{"formula": "BaCu2As2", "case": "thin film exposing the (101) face, slab thickness of about 8 Å, indexed in the ordered cell, As atoms nearest the surface replaced with Sb", "xc": "DFT (PBEsol)", "remark": "doubtful", "work function Φ [eV]": 4.6}
{"formula": "ordered WS1.5Se0.5", "sg": "#164", "case": "arsenic on the selenium site, 1 in every 6 substituted", "xc": "MACE-MPA-0+D3(BJ) (machine-learned potential)", "ΔE_sub [eV]": 1.1}
{"formula": "KLiZnS2", "sg": "#119", "case": "(100) facet, d_slab = 3.9 Å", "xc": "DFT (PBEsol)", "remark": "doubtful", "slab thickness between the outermost nuclei [Å]": 4.564}
{"formula": "Cd2SbPO6", "case": "two-dimensional (2D) nanosheet", "xc": "r2SCAN meta-GGA", "theoretical band-gap energy [eV]": 0.8}